1. cubic WS3 (tungsten trisulphide) (Pm-3m), biaxial ε∥ = +1.5%, (001) plane: optB88-vdW volume per atom 26 Å³ per atom